Simulation summary

## W2FeAl2Si4 (space group I4/mmm)
r2SCAN results
G-modulus: 144 GPa
modulus of elasticity in tension: 345 GPa

## orthorhombic IrRh₄Zr (space group Cmmm)
r2SCAN results
G-modulus: 133 GPa
modulus of elasticity in tension: 339 GPa